Simulation summary

diamond cubic silicon (Fd-3m, #227), Au_{Si}–C_{Si}, charge 0, spin 1/2, about Cs symmetry, nucleus: Si with 4 Si at 2.36 Å, 3.87 Å from the atom with the most spin
functional: hybrid DFT (HSE06)
remark: the isotropic part lacks core polarization
smallest-magnitude principal value of the ²⁹Si hyperfine tensor: -10.7 MHz
²⁹Si A-tensor principal component of second-largest magnitude: -11.0 MHz
largest-magnitude principal value of the ²⁹Si hyperfine tensor: -20.4 MHz